DFT results

a photodiode's simulation (drift-diffusion, with HSE06's gap and AMSET on r2SCAN's bands) predicts that AgZn₂InS₄ [Pmn2₁] (wavelength: 405, thickness: 500, diameter: 20, bias: 1.2, gap: HSE06, bands: semilocal) has a QE at 405 nm of 96 % and a saturation photocurrent density of 6331.1 A/cm².
a photodiode's simulation (drift-diffusion, with HSE06's gap and AMSET on r2SCAN's bands) predicts that ordered ZnTe₀.₅S₀.₅ [I4̄2d] (wavelength: 405, thickness: 500, diameter: 20, bias: 1.2, gap: HSE06, bands: semilocal) has a QE at 405 nm of 94 % and a saturation photocurrent density of 8524.1 A/cm².
a photodiode's simulation (drift-diffusion, with HSE06's gap and AMSET on r2SCAN's bands) predicts that ZnS [P63mc] has a QE at 405 nm of 0.00 %.